Calculated properties

1. Y4PtCu3 intermetallic in Pmm2: DFT-r2SCAN shear modulus 23.0 GPa, Young's modulus 62.8 GPa, Poisson ratio 0.37, density 7.08 g/cm³, hydrostatic bulk modulus 78.8 GPa, universal anisotropy index 0.67